Computed values

bare Cu(111) versus hydroxylated monoclinic ZrO2(-111), with 4.5 bridging OH per nm², initial uptake of tetrakis(dimethylamido)zirconium after the inhibitor bis(dimethylamino)dimethylsilane (100 Pa; a layer with a one-molecule gap in each cell wherever it stays), precursor at 10 Pa
functional: transition-state theory on optB88-vdW//r2SCAN+rVV10 (no better than guessing on published processes)
remark: r2SCAN+rVV10 missed its lab check on sticking probabilities; first steps on ideal surfaces, not a film's selectivity; this approach missed its lab check on selectivity; uptake on Cu(111) may be too high
log10(R_Cu(111)/R_ZrO2) for uptake at 150 °C: 0.0
log10(R_Cu(111)/R_ZrO2) for uptake at 250 °C: -0.1